Simulation summary

Within DFT (PBEsol), tetragonal Al1 Au2 B1 Se4 in I-4 (remark: without LO-TO splitting) is found to have a highest phonon wavenumber at q = 0 (without LO–TO splitting) of 530 cm^-1.
hexagonal palladium monotelluride (+2.25% shear strain between [1-100] and [0001]) was studied in HSE06 hybrid DFT (remark: without LO-TO splitting), where its highest phonon wavenumber at q = 0 (without LO–TO splitting) equals 174 cm^-1.
rhombohedral Au2 Ga1 Pt1 Sc4 in R-3m was studied in DFT (PBEsol) (remark: without LO-TO splitting), where its highest phonon wavenumber at q = 0 (without LO–TO splitting) equals 235 cm^-1.
Within SevenNet-l3i5 (machine-learned potential), Ba4ZnCuF12 in C2/m (remark: without LO-TO splitting) is found to have a highest phonon wavenumber at q = 0 (without LO–TO splitting) of 518 cm^-1.
Within r2SCAN meta-GGA, Cd2SeTe in P-4m2 (remark: without LO-TO splitting) is found to have a highest phonon wavenumber at q = 0 (without LO–TO splitting) of 165 cm^-1.
orthorhombic B2 Fe5 Ti1 in Immm was studied in PET-OMat-S (machine-learned potential) (remark: without LO-TO splitting), where its highest phonon wavenumber at q = 0 (without LO–TO splitting) equals 580 cm^-1.
Within DFT (PBEsol), tetragonal Al1 Au2 Cu5 in I4/mmm (remark: without LO-TO splitting) is found to have a highest phonon wavenumber at q = 0 (without LO–TO splitting) of 297 cm^-1.
Within SevenNet-0 (machine-learned potential), orthorhombic C3 Cr1 Ta1 Zr1 in Imm2 (remark: without LO-TO splitting) is found to have a highest phonon wavenumber at q = 0 (without LO–TO splitting) of 628 cm^-1.